Simulation summary

[CHGNet 0.3.0 (machine-learned potential)] HfZr2SnO8 in Amm2, +0.5% biaxial strain parallel to (010): strain energy = 0.317 meV/atom, mean in-plane normal stress in the tension-positive convention = 0.900 GPa